compound & symmetry & system & functional & remark & result \\
\hline
isolated neutral He–Zr atom pair & - & lowest-energy state found, with respect to the isolated atoms & scalar-relativistic r²SCAN & not checked against measurements & V(r = 0.3 Å) 725.9 eV; V(r = 0.35 Å) 523.5 eV; V(r = 0.4 Å) 383.9 eV; V(r = 0.45 Å) 284.3 eV; V(r = 0.5 Å) 212.7 eV \\
the aqueous oxidation of the Ge-Ge bond of GeH2(GeH3)-GeH3 (a cluster model of germanium) by ClO⁻ & - & 3 further explicit waters, etchant at 1 mol/L, one-step oxidation & ωB97M-V/C-PCM//B3LYP-D4 & this method missed its lab check; the change with temperature is unreliable; ωB97M-V's barriers for Ge and SiGe are far above those from measured etch rates & log10 of the per-bond transition state theory rate in s⁻¹ at 80 °C in 1 M etchant -6.6 \\
reduced-density amorphous InGaZnO$_{4}$ (ρ = 5.53 g cm⁻³) & - & O atom (bonded to 1 In and 3 Zn; 2.75 Å from the defect) at an O vacancy holding two H (charge +2; as one H on metal and a hydroxyl; the missing O was bonded to 1 In, 1 Ga and 1 Zn; nearest metals Zn at 1.9 Å, In at 2.1 Å, Ga at 2.7 Å, Zn at 3.4 Å and Zn at 3.4 Å) & DFT (r2SCAN) & such values missed their lab check; a learned potential made the glass; the sign means little, as η is near 1 & ¹⁷O quadrupolar coupling constant C_Q -1.53 MHz; quadrupolar asymmetry 0.95 \\
4H-SiC & P6$_{3}$mc & C–O defect pair ($\mathrm{C_{Si}}$–$\mathrm{O_{C}}$), 4H polytype, charge 0, on the Si site with 4 C at 1.88 to 1.89 Å and the C site with 4 Si at 1.88 to 1.90 Å, atom: O with 3 Si at 1.83 to 1.84 Å, part of the defect & HSE06 ΔSCF on r²SCAN geometries & such values missed their lab check & O 1s core-level binding energy shift relative to substitutional O on the C site in charge state +2 -1.17 eV \\
bare m-HfO$_{2}$(001) surface & - & ordered monolayer of the sulfonic acid C12H26O3S (R-SO3H → RSO3* + H*, R = dodecyl, H* on a surface anion) & r²SCAN+rVV10 on rev-vdW-DF2 geometries & not checked against measurements; a small difference, which magnifies errors; at one density or more, includes a rearrangement of the surface & ΔE per added molecule (2.53 → 3.79 molecules/nm², ΔE < 0 favorable) -4.0 eV \\
bare Ru(0001) & - & full inhibitor layer of pentanenitrile (bound by BuCN → C5H8N* + ½ H2), 1.57 nm² cell, 2.5 molecules per nm² & optB88-vdW//r²SCAN+rVV10 & r2SCAN+rVV10 missed its lab check on layers' densities and losses & mean energy of reaction per molecule -1.10 eV; reaction energy for refilling the vacancy left by the most weakly bound molecule -0.77 eV \\
amorphous mixed oxide of indium, gallium and zinc in the atomic proportions 5:1:3 & - & In atom (bonded to 5 O; 2.36 Å from the defect) at an O vacancy (charge +2; the missing O was bonded to 2 In and 2 Zn; nearest metals In at 2.4 Å, Zn at 2.5 Å, Zn at 2.5 Å, In at 2.7 Å and Zn at 3.0 Å) & HSE06 on r²SCAN geometries & such values missed their lab check, which had only other elements; a learned potential made the glass & ¹¹⁵In quadrupolar coupling constant C_Q 254 MHz \\
O* on Rh(211) with 7.5 pre-adsorbed O* per nm² & - & slab cell with a surface area of 1.07 nm² & rev-vdW-DF2 & - & net Bader charge of the adsorbate -0.69 e; adsorbate-induced work function change 0.17 eV; harmonic ν$_{max}$ of the adsorbate 481 cm⁻¹ \\
thermal ALD of RuSi on Ru/Si-terminated CsCl-type RuSi(110) from RuCl4, then SiH3N(CH3)2 & - & doses: 10 Pa for 2 s then 100 Pa for 10 s, with 5 s purges & a mean-field microkinetic model on RPBE//rev-vdW-DF2 (worse than guessing on published processes) & this model missed its lab check; growth from the precursor alone may be false; some by-products' volatility is assumed; saturation is unsure, as dense layers rebuild the surface; self-limited growth & net Ru atom uptake per ALD cycle at 200 °C 0.60 atoms/nm²; net Si atom uptake per ALD cycle at 200 °C 0.67 atoms/nm² \\
amorphous In-Zn oxide (In:Zn = 1:2) & - & O atom (neighbours Zn at 2.00 Å (which has 4 O), In at 2.08 Å (5 O), In at 2.10 Å (6 O), Zn at 2.39 Å (5 O); 2.55 Å from the defect) at an O vacancy holding two H (charge 0; as two H on metals; the missing O was bonded to 2 In and 2 Zn; nearest metals Zn at 1.9 Å, In at 2.1 Å, In at 2.2 Å, Zn at 3.0 Å and Zn at 3.3 Å) & r²SCAN ΔSCF & not checked against measurements; a learned potential made the glass & core-electron binding energy shift ΔCEBE of O 1s from the O mean in the defect-free film -0.40 eV \\
the aqueous equilibrium [In(C6H5O7)(H2O)4] ⇌ [In(C6H5O7)(OH)(H2O)2]⁻ + H2O + H⁺ & - & ligand, in any protonation state: citrate & r²SCAN-D4/SMD//B3LYP-D4 with 12 explicit outer waters & the same calculation in ωB97M-V/SMD missed its lab check; the method's mean absolute error on like measurements is 2.6 log units & acid dissociation constant (pKa) at 25 °C 2.5 \\
Si dangling bond with two Ge back bonds and one Si back bond near the interface between a HfO$_{2}$/SiO$_{2}$ stack and Si$_{0.75}$Ge$_{0.25}$(001) strained to the Si lattice constant & - & 0.6 Å into the Si0.75Ge0.25 from interface 4, the lower (001) face of Si0.75Ge0.25 against SiO2, total charge 0, reaction: Si• + HCl → Si-Cl + H & LC-ωPBE & one path at one site in one model; the released atom ends up bonded, not free; not checked against measurements & energy change from the isolated neutral dangling bond and gaseous HCl to the initial state 1.32 eV; relative energy of the final state (zero: separated neutral dangling bond and HCl gas molecule) 1.08 eV; energy of the separated products relative to the separated reactants 1.36 eV \\
amorphous SiO$_{2}$ surface at a coverage of 4.1 OH per nm² & - & Si atom (in C4H11O2Si; bonded to 2 O and C, and to O of the surface) of the adsorbed product of the step O-Si(nPr)(OMe)2* + H2O → O-Si(nPr)(OH)(OMe)* + MeOH (earlier: Si(nPr)(OMe)3 binds at O-H and loses OMe as MeOH), coverage 0.69 × 10¹⁴ cm⁻² & r²SCAN ΔSCF on r²SCAN+rVV10 geometries & its lab check passed, but had no case like this; one small patch, and a learned potential made the glass; the surface is metastable, as it has a lower form; the product may have lower forms & binding energy E$_{b}$ of the silicon 2p3/2 level with respect to the vacuum level of the surface without adsorbates (calibrated to one measured line) 107.48 eV; ΔE$_{B}$(Si 2p3/2) relative to the substrate line -1.38 eV; Si 2p3/2 BE shift from the substrate line (initial-state part only) -1.43 eV; Si 2p3/2 core-level shift from the substrate line (final-state part only) 0.05 eV \\
clean Mo(110) surface & - & reaction AlEt3 → AlEt2* + Et* (AlEt3 = triethylaluminium) at a full inhibitor layer of butanethiol (bound by BuSH → C4H9S* + ½ H2; 5.9 per nm²), less one molecule per cell,, in-plane cell area 1.54 nm² & r²SCAN+rVV10 & the inhibitors move aside, over an unknown barrier & reacting Al-C distance at the transition state 2.92 Å; reacting Al-Mo distance at the transition state 2.78 Å; reacting C-Mo distance at the transition state 2.25 Å \\
isolated Ta atom on free-standing monolayer octahedral (1T) PtSe$_{2}$ with one Pt site vacant & - & - & r²SCAN+rVV10 & this method missed its lab check; may not be converged; the atom pulls one of the sheet's from its place & energy at the top of the pass-through barrier, relative to the atom far from the sheet -8.47 eV; transition-state energy for passing through the sheet, relative to bulk Ta -0.16 eV \\
SiO$_{2}$ on strained Si$_{0.75}$Ge$_{0.25}$(110), lattice-matched in-plane to Si & - & Si dangling bond (backed by three Si, a centre of the Pb family) near the interface, 0.9 Å into the Si0.75Ge0.25 from interface 1, total charge +1, reaction: Si-H + H in a bond of the channel → bare Si + H2 & hybrid DFT (HSE06) & one path at one site in one model; this method missed its lab check & forward activation energy 0.93 eV; E$_{a}$,rev 0.58 eV; ΔE$_{rxn}$ 0.35 eV \\